DFT results

CoVSe4 (#65), at the lattice parameters of CoVS4
functional: DFT (LDA)
electronic density of states near the Fermi level (within about 0.2 eV): 0.575 states/eV per atom

WVSSe3 (#156)
functional: DFT (r2SCAN)
remark: doubtful: it includes the strain energy of another functional's geometry
formation energy: -0.8 eV per atom

SbFeO2F2 (#15), -1% isotropic strain within the (100) plane
functional: DFT (PBEsol)
remark: doubtful
hole conductivity effective mass (directional harmonic mean): 1.017 mₑ

MnH2O2 (P-3m1), on the lattice of MgH2O2
functional: r²SCAN+rVV10
calculated electronic band gap: 1.4 eV

HfO2 (#137), +0.5% isotropic strain within the (001) plane
functional: rVV10
calculated direct band gap: 4.642 eV
lab value: unstrained HfO2 (phase not stated): smallest direct gap = 5.9 eV

RuNi2Cu2 (#12)
functional: DFT (PBEsol)
calculated electronic band gap: 0.0 eV

LuGa2AlS6 (#146)
functional: DFT (PBEsol)
calculated direct band gap: 1.337 eV

diaspore-type ScHO2
functional: rev-vdW-DF2
calculated direct band gap: 4.650 eV

ordered Cd0.5Zn0.5Te (#115), +0.8% uniaxial deformation along [001]
functional: PBEsol+D3(BJ)
volume per atom: 30 A^3/atom

KNa6VO6 (#166)
functional: PBE+U
lattice parameter a: 9.306 Å
cell parameter along the c axis: 7.680 Å

InAl3O6 (R3), +2.4% biaxial strain in the (0001) plane, other dimensions held
functional: DFT (PBEsol)
remark: doubtful
E_strain: 17.53 meV atom⁻¹

TaNbSe5 (#63)
functional: r²SCAN+rVV10
electronic density of states near the Fermi level (within about 0.4 eV): 0.490 states/eV per atom